First-principles data

With PBEsol, we obtain for monoclinic Mg₂GeSnN₄ [#7] a mean distance from Sn to its 4 nearest neighbours of 2.052 Å.
With r2SCAN, we obtain for monoclinic Mg₂SnSiN₄ [#4] a mean distance from Sn to its 4 nearest neighbours of 2.055 Å.
With PBEsol, we obtain for SnCSi6 [Pm] a mean distance from Sn to its 4 nearest neighbours of 2.437 Å and a mean distance from C to its 4 nearest neighbours of 2.084 Å.
Calculations on orthorhombic Ti₂SnO₆ [#21] with PBE yield a mean distance from Sn to its 4 nearest neighbours of 1.953 Å.
With PBE, we obtain for monoclinic Sn₂GeSi [#8] a mean distance from Sn to its 4 nearest neighbours of 2.659 Å.
With PBEsol, we obtain for La2Pt3AuSnSi3 [P1] a mean distance from Sn to its 4 nearest neighbours of 2.620 Å.
With PBEsol, we obtain for triclinic SnSi [#1] a mean distance from Sn to its 4 nearest neighbours of 2.679 Å.
Calculations on MgSnO3 [Cm] with PBEsol yield a mean distance from Sn to its 4 nearest neighbours of 2.067 Å.
With PBE, we obtain for monoclinic Ge₃Sn₅ [#8] a mean distance from Sn to its 4 nearest neighbours of 2.812 Å.
Calculations on monoclinic Ge₃Sn₃N₈ [#5] with PBE yield a mean distance from Sn to its 4 nearest neighbours of 2.058 Å.
With PBE, we obtain for triclinic Li₈SnWO₈ [#2] a mean distance from Sn to its 4 nearest neighbours of 2.044 Å.
Calculations on monoclinic SnSiGe₂ [#8] with PBE yield a mean distance from Sn to its 4 nearest neighbours of 2.658 Å.